First-principles data

At the HSEsol+SOC level, the (10-10) Mo5Ta surface in P-3m1, no. 164 (t_film = 7.7 Å) (remark: doubtful: it includes the strain energy of another functional's geometry) shows a surface energy of 3.64 J/m².

According to PET-OMAD-S (machine-learned potential), the (010) Ag2GaSnSr surface in Imm2, no. 44 (t_film = 6.7 Å) has a surface energy of 0.79 J/m².